First-principles data

AgAu5Ge (No. 123) by DFT (r2SCAN) => electrons per atom (filled shells, Ag 4d) 9.9, band centre from the Fermi level (filled shells, Ag 4d) -4.45 eV, electrons per atom (filled shells, Au 5d) 9.7, band centre from the Fermi level (filled shells, Au 5d) -4.54 eV, electrons per atom (filled shells, Ge 4s) 1.6, band centre from the Fermi level (filled shells, Ge 4s) -9.23 eV
Mg4Ru2GeSi (No. 187) by DFT (r2SCAN) => electrons per atom (filled shells, Si 3p) 3.3, band centre from the Fermi level (filled shells, Si 3p) -3.32 eV
CsErSnI6 (P312) by r2SCAN+rVV10 => electrons per atom (filled shells, Cs 5p) 6.0, band centre from the valence band top (filled shells, Cs 5p) -7.80 eV, electrons per atom (filled shells, Er 5d) 1.8, electrons per atom (filled shells, Sn 5s) 2.0, band centre from the valence band top (filled shells, Sn 5s) -5.09 eV, electrons per atom (filled shells, Sn 5p) 1.6
ScIr6Si4 (P-6m2) by DFT (r2SCAN) => electrons per atom (filled shells, Sc 3d) 1.8, band centre from the Fermi level (filled shells, Sc 3d) -2.71 eV, electrons per atom (filled shells, Ir 5d) 8.1, band centre from the Fermi level (filled shells, Ir 5d) -3.63 eV, electrons per atom (filled shells, Si 3p) 2.8, band centre from the Fermi level (filled shells, Si 3p) -5.10 eV
alumina (Al2O3) (No. 15) by DFT (r2SCAN) => electrons per atom (filled shells, Al 3p) 0.7, band centre from the valence band top (filled shells, Al 3p) -4.48 eV, electrons per atom (filled shells, O 2p) 5.2, band centre from the valence band top (filled shells, O 2p) -3.37 eV
Tl2YInBr6 (R3) by r2SCAN+rVV10 => electrons per atom (filled shells, Tl 6s) 2.0, band centre from the valence band top (filled shells, Tl 6s) -4.14 eV, electrons per atom (filled shells, Tl 6p) 0.7, electrons per atom (filled shells, Y 4d) 1.7, electrons per atom (filled shells, In 5s) 1.9, band centre from the valence band top (filled shells, In 5s) -2.23 eV
SrAg2BS4 (No. 121) by DFT (r2SCAN) => electrons per atom (filled shells, Ag 4d) 9.7, band centre from the Fermi level (filled shells, Ag 4d) -3.97 eV, electrons per atom (filled shells, B 2p) 2.3, electrons per atom (filled shells, S 3p) 4.7, band centre from the Fermi level (filled shells, S 3p) -3.12 eV
LiBa2Cu3Sb4 (No. 115) by DFT (r2SCAN) => electrons per atom (filled shells, Ba 5p) 6.0, band centre from the Fermi level (filled shells, Ba 5p) -13.46 eV, electrons per atom (filled shells, Cu 3d) 9.8, band centre from the Fermi level (filled shells, Cu 3d) -2.84 eV, electrons per atom (filled shells, Sb 5s) 1.8, band centre from the Fermi level (filled shells, Sb 5s) -9.14 eV
Yb4Hf3O12 (No. 2) by DFT (r2SCAN) => electrons per atom (filled shells, Yb 5d) 1.1, band centre from the valence band top (filled shells, Yb 5d) -3.33 eV, electrons per atom (filled shells, Yb 4f) 13.1, band centre from the valence band top (filled shells, Yb 4f) -1.34 eV, electrons per atom (filled shells, Hf 5d) 1.7, band centre from the valence band top (filled shells, Hf 5d) -3.67 eV
SrCu7O12 (Im-3) by DFT (r2SCAN) => electrons per atom (filled shells, Cu 3d) 9.0, band centre from the Fermi level (filled shells, Cu 3d) -3.28 eV, electrons per atom (filled shells, O 2p) 5.0, band centre from the Fermi level (filled shells, O 2p) -3.06 eV
PdSbO4 (Pnc2) by DFT (r2SCAN) => electrons per atom (filled shells, Pd 4d) 8.1, band centre from the Fermi level (filled shells, Pd 4d) -3.59 eV, electrons per atom (filled shells, Sb 5s) 0.7, band centre from the Fermi level (filled shells, Sb 5s) -9.72 eV, electrons per atom (filled shells, Sb 5p) 1.1, band centre from the Fermi level (filled shells, Sb 5p) -6.50 eV
C14H10N4O4 (No. 2) by r2SCAN+rVV10 => electrons per atom (filled shells, C 2p) 2.6, band centre from the valence band top (filled shells, C 2p) -5.19 eV, electrons per atom (filled shells, H 1s) 0.6, band centre from the valence band top (filled shells, H 1s) -6.13 eV, electrons per atom (filled shells, O 2p) 4.7, band centre from the valence band top (filled shells, O 2p) -3.57 eV
Sr2Cu3AuSb4 (No. 115) by DFT (r2SCAN) => electrons per atom (filled shells, Sb 5p) 4.1, band centre from the Fermi level (filled shells, Sb 5p) -3.24 eV
La3Cu2Si4 (No. 12) by DFT (r2SCAN) => electrons per atom (filled shells, La 5d) 2.2, band centre from the Fermi level (filled shells, La 5d) -2.25 eV, electrons per atom (filled shells, La 4f) 0.1, band centre from the Fermi level (filled shells, La 4f) -1.85 eV, electrons per atom (filled shells, Cu 3d) 9.7, band centre from the Fermi level (filled shells, Cu 3d) -3.44 eV
Zr5Ru4In (No. 123) by DFT (r2SCAN) => electrons per atom (filled shells, Zr 4d) 2.9, band centre from the Fermi level (filled shells, Zr 4d) -2.72 eV, electrons per atom (filled shells, Ru 4d) 7.4, band centre from the Fermi level (filled shells, Ru 4d) -2.82 eV, electrons per atom (filled shells, In 5s) 1.1, band centre from the Fermi level (filled shells, In 5s) -6.28 eV
SrNi2Ir (No. 160) by DFT (r2SCAN) => electrons per atom (filled shells, Ni 3d) 8.9, band centre from the Fermi level (filled shells, Ni 3d) -1.97 eV, electrons per atom (filled shells, Ir 5d) 8.3, band centre from the Fermi level (filled shells, Ir 5d) -3.11 eV
Pd14ZnAl (P4/mmm) by DFT (r2SCAN) => electrons per atom (filled shells, Pd 4d) 9.3, band centre from the Fermi level (filled shells, Pd 4d) -2.59 eV, electrons per atom (filled shells, Zn 3d) 10, band centre from the Fermi level (filled shells, Zn 3d) -6.98 eV, electrons per atom (filled shells, Al 3p) 2.0, band centre from the Fermi level (filled shells, Al 3p) -3.94 eV
Sc6PSe3S2 (No. 12) by DFT (r2SCAN) => electrons per atom (filled shells, S 3p) 4.8, band centre from the Fermi level (filled shells, S 3p) -5.64 eV
Sr2CaAl (P4/mmm) by DFT (r2SCAN) => electrons per atom (filled shells, Al 3p) 2.9, band centre from the Fermi level (filled shells, Al 3p) -1.10 eV
Ba5RhAu2 (No. 55) by DFT (r2SCAN) => electrons per atom (filled shells, Ba 5p) 6.0, band centre from the Fermi level (filled shells, Ba 5p) -14.23 eV, electrons per atom (filled shells, Rh 4d) 9.1, band centre from the Fermi level (filled shells, Rh 4d) -1.92 eV, electrons per atom (filled shells, Au 5d) 9.9, band centre from the Fermi level (filled shells, Au 5d) -4.56 eV
TlGeAsO4 (P21/m) by r2SCAN+rVV10 => electrons per atom (filled shells, Tl 6s) 1.9, band centre from the valence band top (filled shells, Tl 6s) -2.67 eV, electrons per atom (filled shells, Tl 6p) 0.6, band centre from the valence band top (filled shells, Tl 6p) -2.32 eV, electrons per atom (filled shells, Ge 4s) 0.6, band centre from the valence band top (filled shells, Ge 4s) -7.64 eV
ScMgHfZr3 (No. 11) by DFT (r2SCAN) => electrons per atom (filled shells, Sc 3d) 1.8, band centre from the Fermi level (filled shells, Sc 3d) -1.03 eV, electrons per atom (filled shells, Hf 5d) 3.1, band centre from the Fermi level (filled shells, Hf 5d) -1.45 eV, electrons per atom (filled shells, Zr 4d) 3.2, band centre from the Fermi level (filled shells, Zr 4d) -1.43 eV
Ta4Mo5 (No. 139) by DFT (r2SCAN) => electrons per atom (filled shells, Ta 5d) 4.0, band centre from the Fermi level (filled shells, Ta 5d) -2.07 eV, electrons per atom (filled shells, Mo 4d) 5.2, band centre from the Fermi level (filled shells, Mo 4d) -2.32 eV
SmCo3Ga2 (No. 191) by DFT (r2SCAN) => electrons per atom (filled shells, Sm 5d) 2.3, band centre from the Fermi level (filled shells, Sm 5d) -2.75 eV, electrons per atom (filled shells, Co 3d) 7.8, band centre from the Fermi level (filled shells, Co 3d) -2.33 eV, electrons per atom (filled shells, Ga 4s) 1.1, band centre from the Fermi level (filled shells, Ga 4s) -7.28 eV
PrBr3 (P63/m) by r2SCAN+rVV10 => electrons per atom (filled shells, Pr 5d) 1.7, electrons per atom (filled shells, Br 4p) 5.4, band centre from the valence band top (filled shells, Br 4p) -1.59 eV
Ta2Rh5Pt (No. 55) by DFT (r2SCAN) => electrons per atom (filled shells, Ta 5d) 3.7, band centre from the Fermi level (filled shells, Ta 5d) -3.58 eV, electrons per atom (filled shells, Rh 4d) 8.2, band centre from the Fermi level (filled shells, Rh 4d) -3.15 eV, electrons per atom (filled shells, Pt 5d) 8.8, band centre from the Fermi level (filled shells, Pt 5d) -4.28 eV
La2Ir3CuSb4 (No. 115) by DFT (r2SCAN) => electrons per atom (filled shells, Cu 3d) 9.7, band centre from the Fermi level (filled shells, Cu 3d) -3.24 eV, electrons per atom (filled shells, Sb 5s) 1.5, band centre from the Fermi level (filled shells, Sb 5s) -10.32 eV, electrons per atom (filled shells, Sb 5p) 3.4, band centre from the Fermi level (filled shells, Sb 5p) -4.08 eV
C5H3NO3S (No. 33) by r2SCAN+rVV10 => electrons per atom (filled shells, C 2p) 2.6, band centre from the valence band top (filled shells, C 2p) -4.77 eV, electrons per atom (filled shells, H 1s) 0.7, band centre from the valence band top (filled shells, H 1s) -6.04 eV, electrons per atom (filled shells, O 2p) 4.4, band centre from the valence band top (filled shells, O 2p) -3.39 eV
C10H14MnO12 (No. 15) by r2SCAN+U+rVV10 => electrons per atom (filled shells, O 2p) 4.7, band centre from the valence band top (filled shells, O 2p) -5.01 eV
brannerite-type thorium titanate by DFT (r2SCAN) => electrons per atom (filled shells, O 2p) 4.8, band centre from the valence band top (filled shells, O 2p) -2.03 eV
YCr2C2 (Fddd) by DFT (r2SCAN) => electrons per atom (filled shells, Y 4d) 2.0, electrons per atom (filled shells, Cr 3d) 5.0, band centre from the Fermi level (filled shells, Cr 3d) -2.62 eV, electrons per atom (filled shells, C 2p) 3.3, band centre from the Fermi level (filled shells, C 2p) -3.98 eV
Y3RhPd2Sn3 (P-62m) by DFT (r2SCAN) => electrons per atom (filled shells, Y 4d) 2.0, band centre from the Fermi level (filled shells, Y 4d) -2.44 eV, electrons per atom (filled shells, Rh 4d) 8.4, band centre from the Fermi level (filled shells, Rh 4d) -2.56 eV, electrons per atom (filled shells, Pd 4d) 9.3, band centre from the Fermi level (filled shells, Pd 4d) -3.48 eV